Simulation summary

formula  space group  functional  remark  result
Na2TiCl6  P-3m1  MGGAC  -  mh* (harmonic average over directions) 1.770 m₀
MgY2ZrN4  I-42m  DFT-PBEsol  -  mh* (harmonic average over directions) 1.401 m₀; GH 36.52 GPa; Young's modulus (Voigt–Reuss–Hill average) 99.38 GPa; C11 147.3 GPa; C12 101.8 GPa
Ca2MgO3  P-3m1  AK13  -  mh* (harmonic average over directions) 1.172 m₀
Sr4SnSe5  R-3m  DFT-PBEsol  -  mh* (harmonic average over directions) 2.296 m₀; GH 28.46 GPa; Young's modulus (Voigt–Reuss–Hill average) 71.06 GPa; C11 82.01 GPa; C12 23.89 GPa
KInSe  Cmcm  DFT (r2SCAN)  doubtful: the gap is so narrow that the bands may be inverted  mh* (harmonic average over directions) 0.063 m₀
KIrTe2  P6_3/mmc  DFT-PBEsol  -  mh* (harmonic average over directions) 0.645 m₀; GH 23.37 GPa; Young's modulus (Voigt–Reuss–Hill average) 60.23 GPa; C11 111.4 GPa; C12 43.10 GPa
Na2CdSnTe4  I-4  r2SCAN+rVV10  -  mh* (harmonic average over directions) 0.442 m₀
ordered Cd0.75Zn0.25Te  Pm  HISS  -  mh* (harmonic average over directions) 0.293 m₀
B2CS  I-42d  DFT (r2SCAN)  -  mh* (harmonic average over directions) 0.326 m₀; GH 225.0 GPa; Young's modulus (Voigt–Reuss–Hill average) 503.5 GPa; C11 475.0 GPa; C12 72.76 GPa
Ba2SH2  P-3m1  DFT (LDA)  -  mh* (harmonic average over directions) 0.569 m₀; GH 20.60 GPa; Young's modulus (Voigt–Reuss–Hill average) 52.76 GPa; C11 66.36 GPa; C12 24.49 GPa
half-Heusler TaIrSn  -  DFT-PBEsol  -  mh* (harmonic average over directions) 0.696 m₀; GH 80.33 GPa; Young's modulus (Voigt–Reuss–Hill average) 212.5 GPa; C11 295.3 GPa; C12 151.9 GPa
Cs2PbCl2At2  I4/mmm  DFT (LDA)  -  mh* (harmonic average over directions) 0.375 m₀; GH 5.64 GPa; Young's modulus (Voigt–Reuss–Hill average) 15.43 GPa; C11 47.88 GPa; C12 10.66 GPa
Pb2Sn2MgTe5  R3m  DFT (r2SCAN)  -  mh* (harmonic average over directions) 0.116 m₀
SrCaAuBi  F-43m  DFT (r2SCAN)  -  mh* (harmonic average over directions) 0.126 m₀
Ba4HfSnO8  Cmmm  DFT (r2SCAN)  doubtful  mh* (harmonic average over directions) 1.890 m₀
ordered Na0.5Li0.5O  P6_3/mmc  DFT (r2SCAN)  -  mh* (harmonic average over directions) 1.591 m₀